Relaxed structures from a DFT study of Ru substituting for Si at the (114)[1-10] symmetric tilt grain boundary in C11b WSi2

They can include metastable forms and reference structures, such as a clean host or a free molecule. Learned potentials proposed many of the starting structures, and made any amorphous part.

A slab (RuSi95W48), relaxed in r2SCAN with the first 24 atoms held:
144
Lattice="6.8128 -5.9878 0 6.8128 5.9878 0 0 0 37.21" pbc="T T F"
Si 1.984 0.124 16.901
Si 6.526 0.124 16.901
Si 11.068 0.124 16.901
Si 6.538 -2.527 17.208
Si 4.267 3.461 17.208
Si 8.809 3.461 17.208
W 6.48 -5.102 17.763
W 4.209 0.886 17.763
W 8.751 0.886 17.763
Si 4.564 -1.54 18.155
Si 9.106 -1.54 18.155
Si 6.835 4.448 18.155
Si 7.688 -3.392 19.041
Si 5.416 2.596 19.041
Si 9.958 2.596 19.041
W 2.389 -0.975 19.374
W 6.931 -0.975 19.374
W 11.473 -0.975 19.374
Si 2.749 1.519 19.88
Si 7.291 1.519 19.88
Si 11.833 1.519 19.88
Si 4.812 -1.76 20.519
Si 9.355 -1.76 20.519
Si 7.083 4.228 20.519
Si 6.554 -5.511 6.497
Si 4.283 0.477 6.497
Si 8.825 0.477 6.497
W 2.011 0.802 7.521
W 6.553 0.802 7.521
W 11.095 0.802 7.521
Si 1.989 -1.669 7.926
Si 6.531 -1.669 7.926
Si 11.073 -1.669 7.926
Si 6.547 -4.017 8.267
Si 4.276 1.971 8.267
Si 8.818 1.971 8.268
W 4.269 -0.77 8.922
W 8.811 -0.77 8.922
W 6.54 5.218 8.922
Si 4.272 -3.313 9.293
Si 8.814 -3.313 9.293
Si 6.543 2.675 9.293
Si 1.999 0.069 9.886
Si 6.541 0.069 9.887
Si 11.083 0.069 9.887
W 6.542 -2.484 10.414
W 4.271 3.503 10.414
W 8.813 3.503 10.414
Si 6.541 -5.044 10.832
Si 4.27 0.944 10.832
Si 8.812 0.944 10.832
Si 4.271 -1.64 11.351
Si 8.812 -1.64 11.351
Si 6.542 4.348 11.351
W 8.813 -4.191 11.864
W 6.542 1.797 11.864
W 11.084 1.797 11.864
Si 2 -0.769 12.36
Si 6.542 -0.769 12.36
Si 11.083 -0.769 12.36
Si 6.542 -3.347 12.845
Si 4.271 2.641 12.845
Si 8.813 2.641 12.845
W 4.27 0.079 13.333
W 8.812 0.079 13.333
W 13.354 0.079 13.333
Si 4.269 -2.494 13.857
Si 8.811 -2.494 13.857
Si 6.54 3.494 13.857
Si 2.001 0.923 14.329
Si 6.543 0.923 14.329
Si 11.084 0.923 14.329
W 1.998 -1.629 14.841
W 6.54 -1.629 14.841
W 11.082 -1.629 14.841
Si 6.549 -4.224 15.323
Si 4.278 1.764 15.323
Si 8.82 1.764 15.323
Si 4.258 -0.766 15.773
Si 8.8 -0.766 15.773
Si 6.529 5.222 15.773
W 4.295 -3.345 16.299
W 8.837 -3.345 16.299
W 6.566 2.643 16.299
W 7.209 -5.219 20.925
W 4.937 0.767 20.923
W 9.48 0.768 20.924
Si 7.103 -2.659 21.409
Si 4.833 3.328 21.408
Si 9.374 3.329 21.409
Si 2.622 -0.077 21.881
Si 7.165 -0.076 21.882
Si 11.708 -0.077 21.881
W 4.87 -3.503 22.372
W 9.412 -3.503 22.372
W 7.141 2.483 22.365
Si 4.888 -0.918 22.918
Si 9.428 -0.918 22.918
Si 7.158 5.074 22.925
Si 7.146 -4.354 23.368
Si 4.875 1.631 23.363
Si 9.417 1.632 23.364
W 2.622 -1.781 23.86
W 7.16 -1.786 23.863
W 4.885 4.207 23.86
Si 2.611 0.77 24.376
Si 7.152 0.776 24.375
Si 11.694 0.77 24.376
Si 4.885 -2.641 24.85
Si 9.426 -2.641 24.849
Si 7.156 3.349 24.852
W 0.342 -0.059 25.36
W 4.879 -0.076 25.357
W 9.431 -0.076 25.358
Si 7.155 -3.496 25.865
Si 4.894 2.488 25.861
Si 9.418 2.49 25.862
Si 2.606 -0.927 26.385
Si 7.154 -0.895 26.416
Si 11.704 -0.927 26.386
W 7.156 1.67 26.748
W 2.637 1.64 26.805
W 11.675 1.64 26.805
Si 4.876 -1.811 27.322
Si 9.436 -1.812 27.322
Si 7.157 4.217 27.364
Si 7.155 -5.152 27.906
Si 4.947 0.758 27.904
Si 9.367 0.756 27.904
W 7.157 -2.633 28.288
W 4.909 3.347 28.293
W 9.404 3.347 28.293
Si 2.644 0.07 28.892
Si 11.666 0.072 28.893
Ru 7.159 0.497 29.217
Si 4.87 -3.53 29.268
Si 9.45 -3.531 29.265
Si 7.161 2.726 29.511
W 4.878 -1.085 29.688
W 9.431 -1.087 29.689
W 7.154 5.078 29.736
Si 7.153 -1.402 30.607
Si 11.698 -1.313 30.749
Si 2.61 -1.311 30.75

A slab (RuSi95W48), relaxed in r2SCAN with the first 24 atoms held:
144
Lattice="6.8128 -5.9878 0 6.8128 5.9878 0 0 0 37.21" pbc="T T F"
Si 1.984 0.124 16.901
Si 6.526 0.124 16.901
Si 11.068 0.124 16.901
Si 6.538 -2.527 17.208
Si 4.267 3.461 17.208
Si 8.809 3.461 17.208
W 6.48 -5.102 17.763
W 4.209 0.886 17.763
W 8.751 0.886 17.763
Si 4.564 -1.54 18.155
Si 9.106 -1.54 18.155
Si 6.835 4.448 18.155
Si 7.688 -3.392 19.041
Si 5.416 2.596 19.041
Si 9.958 2.596 19.041
W 2.389 -0.975 19.374
W 6.931 -0.975 19.374
W 11.473 -0.975 19.374
Si 2.749 1.519 19.88
Si 7.291 1.519 19.88
Si 11.833 1.519 19.88
Si 4.812 -1.76 20.519
Si 9.355 -1.76 20.519
Si 7.083 4.228 20.519
Si 6.554 -5.51 6.497
Si 4.283 0.478 6.497
Si 8.825 0.478 6.497
W 2.011 0.803 7.521
W 6.553 0.803 7.521
W 11.095 0.803 7.521
Si 1.989 -1.669 7.926
Si 6.531 -1.669 7.926
Si 11.073 -1.669 7.926
Si 6.547 -4.017 8.268
Si 4.276 1.971 8.268
Si 8.818 1.971 8.268
W 4.269 -0.769 8.922
W 8.811 -0.769 8.922
W 6.54 5.219 8.922
Si 4.272 -3.313 9.293
Si 8.814 -3.313 9.293
Si 6.543 2.675 9.293
Si 1.999 0.07 9.887
Si 6.541 0.07 9.887
Si 11.083 0.07 9.887
W 6.542 -2.484 10.414
W 4.271 3.504 10.414
W 8.813 3.504 10.414
Si 6.541 -5.043 10.832
Si 4.27 0.945 10.832
Si 8.812 0.945 10.832
Si 4.27 -1.64 11.351
Si 8.812 -1.64 11.351
Si 6.541 4.348 11.351
W 8.813 -4.191 11.864
W 6.542 1.797 11.864
W 11.084 1.797 11.864
Si 1.999 -0.769 12.36
Si 6.541 -0.769 12.36
Si 11.083 -0.769 12.36
Si 6.542 -3.346 12.845
Si 4.271 2.641 12.845
Si 8.813 2.641 12.845
W 4.27 0.079 13.333
W 8.812 0.079 13.333
W 13.354 0.08 13.333
Si 4.269 -2.494 13.858
Si 8.811 -2.494 13.857
Si 6.54 3.494 13.857
Si 2 0.923 14.329
Si 6.542 0.924 14.329
Si 11.084 0.924 14.329
W 1.998 -1.629 14.841
W 6.54 -1.629 14.841
W 11.082 -1.629 14.841
Si 6.549 -4.224 15.323
Si 4.278 1.764 15.323
Si 8.82 1.764 15.323
Si 4.258 -0.766 15.773
Si 8.8 -0.766 15.773
Si 6.529 5.222 15.773
W 4.295 -3.345 16.299
W 8.837 -3.345 16.299
W 6.566 2.643 16.299
W 7.208 -5.221 20.931
W 4.937 0.768 20.924
W 9.481 0.768 20.924
Si 7.103 -2.661 21.403
Si 4.832 3.328 21.408
Si 9.374 3.328 21.408
Si 2.621 -0.078 21.88
Si 7.165 -0.079 21.877
Si 11.709 -0.079 21.88
W 4.873 -3.507 22.372
W 9.408 -3.506 22.371
W 7.141 2.488 22.37
Si 4.882 -0.915 22.915
Si 9.43 -0.915 22.915
Si 7.157 5.075 22.933
Si 7.146 -4.353 23.371
Si 4.872 1.635 23.361
Si 9.418 1.635 23.361
W 2.612 -1.786 23.863
W 7.159 -1.788 23.853
W 4.891 4.201 23.864
Si 2.601 0.771 24.377
Si 7.151 0.777 24.361
Si 11.701 0.772 24.377
Si 4.885 -2.643 24.839
Si 9.424 -2.643 24.839
Si 7.154 3.349 24.862
W 4.864 -0.061 25.345
W 9.444 -0.061 25.344
W 0.341 -0.068 25.408
Si 7.155 -3.532 25.882
Si 4.888 2.489 25.87
Si 9.42 2.488 25.869
Si 7.153 -0.883 26.314
Si 2.586 -0.932 26.386
Si 11.719 -0.931 26.387
W 2.604 1.637 26.794
W 7.154 1.646 26.785
W 11.705 1.638 26.794
Si 4.867 -1.793 27.289
Si 9.441 -1.792 27.289
Si 7.154 4.206 27.378
Si 4.866 0.774 27.898
Si 9.442 0.774 27.898
W 7.154 -2.484 28.213
W 4.862 3.313 28.312
W 9.443 3.314 28.309
Ru 7.159 -5.048 28.51
Si 2.602 -0.061 28.835
Si 11.709 -0.054 28.841
Si 7.153 0.05 28.907
Si 5.078 -3.565 29.235
Si 9.23 -3.565 29.235
Si 7.157 2.349 29.255
W 4.883 -1.106 29.676
W 9.426 -1.104 29.675
W 7.153 4.762 29.784
Si 2.654 -1.45 30.741
Si 7.154 -1.373 30.742
Si 11.655 -1.448 30.743

A slab (RuSi95W48), relaxed in r2SCAN with the first 24 atoms held:
144
Lattice="6.8128 -5.9878 0 6.8128 5.9878 0 0 0 37.21" pbc="T T F"
Si 1.984 0.124 16.901
Si 6.526 0.124 16.901
Si 11.068 0.124 16.901
Si 6.538 -2.527 17.208
Si 4.267 3.461 17.208
Si 8.809 3.461 17.208
W 6.48 -5.102 17.763
W 4.209 0.886 17.763
W 8.751 0.886 17.763
Si 4.564 -1.54 18.155
Si 9.106 -1.54 18.155
Si 6.835 4.448 18.155
Si 7.688 -3.392 19.041
Si 5.416 2.596 19.041
Si 9.958 2.596 19.041
W 2.389 -0.975 19.374
W 6.931 -0.975 19.374
W 11.473 -0.975 19.374
Si 2.749 1.519 19.88
Si 7.291 1.519 19.88
Si 11.833 1.519 19.88
Si 4.812 -1.76 20.519
Si 9.355 -1.76 20.519
Si 7.083 4.228 20.519
Si 6.554 -5.511 6.496
Si 4.283 0.477 6.496
Si 8.825 0.477 6.496
W 2.011 0.802 7.521
W 6.553 0.802 7.521
W 11.095 0.802 7.521
Si 1.989 -1.669 7.926
Si 6.531 -1.669 7.926
Si 11.073 -1.669 7.926
Si 6.547 -4.018 8.267
Si 4.276 1.97 8.267
Si 8.818 1.97 8.267
W 4.268 -0.77 8.922
W 8.81 -0.77 8.922
W 6.54 5.218 8.922
Si 4.272 -3.313 9.293
Si 8.814 -3.313 9.293
Si 6.543 2.674 9.293
Si 1.999 0.069 9.886
Si 6.541 0.069 9.886
Si 11.083 0.069 9.886
W 6.542 -2.485 10.414
W 4.271 3.503 10.414
W 8.813 3.503 10.414
Si 6.541 -5.044 10.832
Si 4.27 0.944 10.832
Si 8.812 0.944 10.832
Si 4.27 -1.64 11.351
Si 8.812 -1.64 11.351
Si 6.541 4.347 11.351
W 8.813 -4.191 11.863
W 6.542 1.797 11.864
W 11.084 1.797 11.864
Si 1.999 -0.769 12.36
Si 6.541 -0.769 12.36
Si 11.083 -0.769 12.36
Si 6.542 -3.347 12.845
Si 4.271 2.641 12.845
Si 8.813 2.641 12.845
W 4.27 0.079 13.333
W 8.812 0.079 13.333
W 13.354 0.079 13.333
Si 4.269 -2.494 13.857
Si 8.811 -2.494 13.857
Si 6.54 3.494 13.857
Si 2 0.923 14.329
Si 6.542 0.923 14.329
Si 11.084 0.923 14.329
W 1.998 -1.629 14.84
W 6.54 -1.629 14.84
W 11.082 -1.629 14.84
Si 6.549 -4.224 15.323
Si 4.278 1.764 15.323
Si 8.82 1.764 15.323
Si 4.258 -0.766 15.773
Si 8.8 -0.766 15.773
Si 6.529 5.222 15.773
W 4.295 -3.345 16.299
W 8.837 -3.345 16.298
W 6.566 2.643 16.299
W 7.208 -5.22 20.923
W 4.939 0.769 20.923
W 9.482 0.769 20.926
Si 7.102 -2.659 21.403
Si 4.832 3.328 21.408
Si 9.375 3.328 21.407
Si 2.622 -0.076 21.88
Si 7.166 -0.077 21.88
Si 11.707 -0.077 21.882
W 4.869 -3.503 22.371
W 9.411 -3.504 22.367
W 7.141 2.485 22.371
Si 4.885 -0.911 22.919
Si 9.432 -0.912 22.924
Si 7.156 5.071 22.922
Si 7.145 -4.355 23.359
Si 4.875 1.634 23.364
Si 9.417 1.634 23.368
W 7.162 -1.787 23.849
W 2.617 -1.785 23.859
W 4.891 4.203 23.866
Si 2.597 0.769 24.371
Si 7.152 0.773 24.378
Si 11.698 0.774 24.38
Si 4.883 -2.638 24.844
Si 9.43 -2.64 24.844
Si 7.158 3.342 24.855
W 0.339 -0.068 25.356
W 4.873 -0.059 25.351
W 9.432 -0.062 25.371
Si 7.153 -3.506 25.83
Si 4.88 2.488 25.861
Si 9.425 2.493 25.871
Si 2.605 -0.907 26.37
Si 7.146 -0.891 26.367
Si 11.701 -0.912 26.397
W 2.626 1.653 26.806
W 7.168 1.653 26.806
W 11.708 1.655 26.811
Si 4.832 -1.786 27.319
Si 9.426 -1.821 27.306
Si 7.122 4.188 27.331
Si 7.19 -5.188 27.925
Si 4.942 0.825 27.949
Si 9.426 0.799 27.942
W 7.134 -2.644 28.212
W 4.852 3.339 28.297
W 9.378 3.39 28.286
Si 2.726 0.038 28.823
Si 11.742 0.125 29.025
Si 7.201 0.047 29.069
Si 4.708 -3.534 29.316
Si 7.088 2.427 29.3
Ru 8.881 -3.75 29.597
W 9.501 -1.23 29.677
W 4.971 -1.098 29.695
W 7.221 4.944 29.701
Si 7.234 -1.808 30.649
Si 11.77 -1.503 30.707
Si 2.68 -1.274 30.748

A slab (RuSi95W48), relaxed in r2SCAN with the first 24 atoms held:
144
Lattice="6.8128 -5.9878 0 6.8128 5.9878 0 0 0 37.21" pbc="T T F"
Si 1.984 0.124 16.901
Si 6.526 0.124 16.901
Si 11.068 0.124 16.901
Si 6.538 -2.527 17.208
Si 4.267 3.461 17.208
Si 8.809 3.461 17.208
W 6.48 -5.102 17.763
W 4.209 0.886 17.763
W 8.751 0.886 17.763
Si 4.564 -1.54 18.155
Si 9.106 -1.54 18.155
Si 6.835 4.448 18.155
Si 7.688 -3.392 19.041
Si 5.416 2.596 19.041
Si 9.958 2.596 19.041
W 2.389 -0.975 19.374
W 6.931 -0.975 19.374
W 11.473 -0.975 19.374
Si 2.749 1.519 19.88
Si 7.291 1.519 19.88
Si 11.833 1.519 19.88
Si 4.812 -1.76 20.519
Si 9.355 -1.76 20.519
Si 7.083 4.228 20.519
Si 6.623 -5.411 6.443
Si 8.949 -0.076 6.533
Si 4.329 0.498 6.479
Ru 8.274 -2.466 6.866
W 11.165 0.747 7.512
W 6.601 0.771 7.509
W 2.077 0.876 7.485
Si 10.662 -1.725 7.695
Si 1.983 -1.715 7.91
Si 6.466 -1.623 8.03
Si 8.85 1.867 8.121
Si 4.352 1.919 8.31
Si 6.586 -4.085 8.36
W 4.242 -0.77 8.924
W 6.55 5.262 8.884
W 8.765 -0.785 9.047
Si 4.233 -3.32 9.274
Si 8.821 -3.309 9.302
Si 6.594 2.677 9.267
Si 1.986 0.074 9.87
Si 6.523 0.098 9.907
Si 11.069 0.054 9.877
W 6.536 -2.496 10.418
W 4.275 3.51 10.353
W 8.81 3.514 10.403
Si 6.543 -5.053 10.845
Si 4.262 0.941 10.84
Si 8.812 0.983 10.849
Si 4.262 -1.641 11.35
Si 6.541 4.354 11.325
Si 8.805 -1.653 11.403
W 8.813 -4.193 11.875
W 6.527 1.807 11.865
W 11.091 1.795 11.864
Si 1.998 -0.776 12.353
Si 6.536 -0.762 12.367
Si 11.087 -0.765 12.356
Si 4.265 2.644 12.832
Si 8.809 2.643 12.84
Si 6.542 -3.354 12.857
W 4.268 0.08 13.333
W 8.811 0.08 13.343
W 13.353 0.076 13.329
Si 4.267 -2.495 13.856
Si 8.809 -2.498 13.869
Si 6.539 3.496 13.853
Si 2.001 0.922 14.328
Si 6.539 0.928 14.331
Si 11.083 0.927 14.328
W 1.997 -1.627 14.838
W 6.538 -1.627 14.84
W 11.08 -1.626 14.835
Si 6.548 -4.226 15.325
Si 4.277 1.766 15.321
Si 8.819 1.765 15.324
Si 4.256 -0.765 15.773
Si 8.798 -0.765 15.778
Si 6.528 5.221 15.773
W 4.296 -3.345 16.299
W 8.836 -3.346 16.303
W 6.565 2.644 16.297
W 7.21 -5.22 20.923
W 4.938 0.767 20.923
W 9.482 0.768 20.923
Si 7.103 -2.66 21.407
Si 4.833 3.327 21.407
Si 9.375 3.327 21.407
Si 2.622 -0.077 21.881
Si 7.166 -0.077 21.88
Si 11.708 -0.077 21.881
W 4.87 -3.504 22.368
W 9.413 -3.504 22.368
W 7.142 2.485 22.366
Si 4.887 -0.915 22.92
Si 9.43 -0.914 22.921
Si 7.159 5.072 22.924
Si 7.147 -4.355 23.365
Si 4.877 1.633 23.364
Si 9.417 1.633 23.364
W 2.617 -1.787 23.861
W 7.161 -1.79 23.856
W 4.892 4.201 23.861
Si 2.609 0.773 24.376
Si 7.153 0.769 24.374
Si 11.697 0.773 24.376
Si 4.887 -2.642 24.847
Si 9.426 -2.642 24.846
Si 7.157 3.34 24.849
W 4.886 -0.067 25.348
W 9.426 -0.067 25.349
W 0.343 -0.065 25.355
Si 7.156 -3.493 25.873
Si 4.881 2.483 25.866
Si 9.432 2.483 25.867
Si 2.607 -0.921 26.371
Si 7.156 -0.899 26.392
Si 11.705 -0.921 26.372
W 2.619 1.641 26.808
W 11.696 1.641 26.809
W 7.158 1.651 26.801
Si 4.876 -1.787 27.298
Si 9.437 -1.788 27.297
Si 7.156 4.186 27.321
Si 7.157 -5.168 27.933
Si 4.921 0.833 27.933
Si 9.394 0.833 27.936
W 7.157 -2.611 28.259
W 4.87 3.374 28.296
W 9.442 3.375 28.296
Si 2.624 0.095 28.905
Si 11.693 0.099 28.91
Si 7.159 -0.067 29.058
Si 4.98 -3.497 29.303
Si 9.33 -3.5 29.302
Si 7.157 2.388 29.25
W 4.812 -1.038 29.628
W 9.509 -1.043 29.628
W 7.161 4.876 29.696
Si 2.587 -1.331 30.733
Si 11.736 -1.336 30.732

A slab (RuSi95W48), relaxed in r2SCAN with the first 24 atoms held:
144
Lattice="6.8128 -5.9878 0 6.8128 5.9878 0 0 0 37.21" pbc="T T F"
Si 1.984 0.124 16.901
Si 6.526 0.124 16.901
Si 11.068 0.124 16.901
Si 6.538 -2.527 17.208
Si 4.267 3.461 17.208
Si 8.809 3.461 17.208
W 6.48 -5.102 17.763
W 4.209 0.886 17.763
W 8.751 0.886 17.763
Si 4.564 -1.54 18.155
Si 9.106 -1.54 18.155
Si 6.835 4.448 18.155
Si 7.688 -3.392 19.041
Si 5.416 2.596 19.041
Si 9.958 2.596 19.041
W 2.389 -0.975 19.374
W 6.931 -0.975 19.374
W 11.473 -0.975 19.374
Si 2.749 1.519 19.88
Si 7.291 1.519 19.88
Si 11.833 1.519 19.88
Si 4.812 -1.76 20.519
Si 9.355 -1.76 20.519
Si 7.083 4.228 20.519
Si 6.554 -5.51 6.496
Si 4.283 0.477 6.496
Si 8.825 0.478 6.496
W 2.011 0.803 7.521
W 6.553 0.802 7.521
W 11.095 0.802 7.521
Si 1.989 -1.669 7.926
Si 6.531 -1.669 7.926
Si 11.073 -1.669 7.926
Si 6.546 -4.017 8.267
Si 4.276 1.971 8.267
Si 8.817 1.971 8.267
W 4.268 -0.769 8.922
W 8.81 -0.769 8.922
W 6.539 5.219 8.922
Si 4.272 -3.313 9.293
Si 8.814 -3.313 9.293
Si 6.543 2.675 9.293
Si 1.999 0.069 9.886
Si 6.541 0.069 9.886
Si 11.082 0.069 9.886
W 6.542 -2.484 10.414
W 4.271 3.504 10.414
W 8.813 3.504 10.414
Si 6.541 -5.043 10.832
Si 4.27 0.945 10.832
Si 8.812 0.945 10.832
Si 4.27 -1.64 11.351
Si 8.812 -1.64 11.351
Si 6.541 4.348 11.351
W 8.813 -4.191 11.863
W 6.542 1.797 11.863
W 11.084 1.797 11.863
Si 1.999 -0.769 12.36
Si 6.541 -0.769 12.36
Si 11.083 -0.769 12.36
Si 6.542 -3.346 12.845
Si 4.271 2.641 12.845
Si 8.812 2.641 12.845
W 4.27 0.079 13.333
W 8.812 0.079 13.333
W 13.354 0.079 13.333
Si 4.269 -2.494 13.857
Si 8.811 -2.494 13.857
Si 6.54 3.494 13.857
Si 2 0.924 14.329
Si 6.542 0.924 14.329
Si 11.084 0.924 14.329
W 1.998 -1.629 14.84
W 6.54 -1.629 14.84
W 11.082 -1.629 14.84
Si 6.549 -4.224 15.323
Si 4.278 1.764 15.323
Si 8.82 1.764 15.323
Si 4.258 -0.766 15.773
Si 8.8 -0.766 15.773
Si 6.529 5.222 15.773
W 4.295 -3.345 16.299
W 8.837 -3.345 16.299
W 6.566 2.643 16.298
W 7.21 -5.221 20.92
W 4.939 0.768 20.924
W 9.481 0.768 20.924
Si 7.102 -2.661 21.402
Si 4.832 3.327 21.407
Si 9.374 3.327 21.407
Si 2.623 -0.078 21.879
Si 7.166 -0.078 21.881
Si 11.707 -0.078 21.879
W 4.871 -3.504 22.369
W 9.411 -3.504 22.368
W 7.141 2.483 22.368
Si 4.885 -0.913 22.921
Si 9.43 -0.914 22.922
Si 7.158 5.07 22.921
Si 7.145 -4.358 23.355
Si 4.876 1.633 23.366
Si 9.416 1.633 23.366
W 2.617 -1.788 23.86
W 7.16 -1.79 23.857
W 4.89 4.2 23.86
Si 2.607 0.77 24.376
Si 7.152 0.773 24.383
Si 11.695 0.771 24.376
Si 4.879 -2.635 24.849
Si 9.431 -2.635 24.849
Si 7.155 3.334 24.852
W 0.341 -0.075 25.349
W 4.88 -0.065 25.351
W 9.428 -0.065 25.352
Si 7.154 -3.528 25.81
Si 4.878 2.484 25.87
Si 9.431 2.484 25.871
Si 2.615 -0.912 26.378
Si 7.153 -0.911 26.38
Si 11.693 -0.912 26.378
W 2.607 1.657 26.819
W 7.155 1.651 26.807
W 11.703 1.657 26.819
Si 4.877 -1.783 27.318
Si 9.432 -1.784 27.318
Si 7.154 4.199 27.317
Si 7.154 -5.187 27.917
Si 4.955 0.816 27.961
Si 9.354 0.816 27.962
W 7.154 -2.671 28.267
W 4.897 3.368 28.282
W 9.41 3.368 28.282
Si 2.62 0.061 28.894
Si 11.689 0.061 28.894
Si 4.815 -3.529 29.334
Si 9.491 -3.53 29.333
Si 7.156 0.175 29.343
Si 7.153 2.483 29.29
W 4.919 -1.067 29.68
W 9.392 -1.069 29.68
W 7.155 4.934 29.695
Ru 7.155 -1.944 30.563
Si 2.636 -1.378 30.704
Si 11.675 -1.379 30.704
